Crystal; Space group; System; lab value; Functional; Calculated smallest direct gap [eV]
chalcopyrite ZnGeAs2; I-42d; at 2 GPa; ZnGeAs2 (chalcopyrite, I-42d) at ambient pressure: band gap 1.16 eV; r2SCAN+rVV10; 0.839
LiHgBr3; C2/m; +1% biaxial strain in the (001) plane, other dimensions held; -; r2SCAN+D3(BJ); 2.305
ZnGa₆SnN₈; P4̄2m; -; -; HSE; 2.143
PdSeO₄; C2/c; uniaxial strain ∥ [100]: +1.2%; -; DD-RSH-CAM; 5.710